Compound & Symmetry & Functional & Result & observed \\
\hline
Sn$_{2}$Te$_{2}$Se & #166 & r2SCAN+rVV10 & mass per unit volume 6.37 g/cm^3; formation energy ΔE$_{cp}$ relative to the most competing phases 13 meV/atom; cohesive energy 3.22 eV atom⁻¹; total density of states (TDOS) at E$_{F}$ 0.40 per eV per atom & - \\
CaH & #129 & r2SCAN+rVV10 & mass per unit volume 1.64 g/cm^3; formation energy ΔE$_{cp}$ relative to the most competing phases 27 meV/atom; cohesive energy 2.77 eV atom⁻¹; total density of states (TDOS) at E$_{F}$ 0.46 per eV per atom & - \\
ZnCd$_{15}$O$_{16}$ & #229 & DFT-HSE06 & mass per unit volume 8.12 g/cm^3; formation energy ΔE$_{cp}$ relative to the most competing phases 20 meV/atom & - \\
Li3BiTe3 & R-3 & r2SCAN+rVV10 & mass per unit volume 5.07 g/cm^3; cohesive energy 2.92 eV atom⁻¹ & - \\
Co2SnAs & P21/c & r2SCAN+rVV10 & mass per unit volume 8.99 g/cm^3; formation energy ΔE$_{cp}$ relative to the most competing phases 6 meV/atom; cohesive energy 4.21 eV atom⁻¹; total density of states (TDOS) at E$_{F}$ 0.13 per eV per atom & - \\
Ti$_{3}$HfO$_{8}$ & #2 & DFT-r2SCAN & mass per unit volume 6.09 g/cm^3; formation energy ΔE$_{cp}$ relative to the most competing phases 50 meV/atom; cohesive energy 6.99 eV atom⁻¹ & - \\
BiCaBa & #139 & r2SCAN+rVV10 & mass per unit volume 5.76 g/cm^3; cohesive energy 3.19 eV atom⁻¹; total density of states (TDOS) at E$_{F}$ 0.302 per eV per atom & - \\
AgCu$_{2}$Y$_{2}$ & #127 & r2SCAN+rVV10 & mass per unit volume 6.84 g/cm^3; formation energy ΔE$_{cp}$ relative to the most competing phases 34 meV/atom; cohesive energy 4.26 eV atom⁻¹; total density of states (TDOS) at E$_{F}$ 0.83 per eV per atom & - \\
HgAg$_{2}$SiSe$_{4}$ & #121 & DFT-r2SCAN & mass per unit volume 6.11 g/cm^3; formation energy ΔE$_{cp}$ relative to the most competing phases 15 meV/atom; cohesive energy 2.94 eV atom⁻¹ & - \\
CrLa$_{31}$ & #221 & DFT-PBEsol & mass per unit volume 6.89 g/cm^3; formation energy ΔE$_{cp}$ relative to the most competing phases 53 meV/atom; total density of states (TDOS) at E$_{F}$ 1.67 per eV per atom & - \\
BiSb & R3m & r2SCAN+D4 & mass per unit volume 8.21 g/cm^3; formation energy ΔE$_{cp}$ relative to the most competing phases -9 meV/atom & BiSb (R-3m): density = 8.392 g/cm³ (284.15 K, specific gravity of Bi-Sb alloy) \\
In$_{2}$CaF$_{8}$ & #12 & r2SCAN+rVV10 & mass per unit volume 4.46 g/cm^3; formation energy ΔE$_{cp}$ relative to the most competing phases 44 meV/atom; cohesive energy 4.52 eV atom⁻¹ & - \\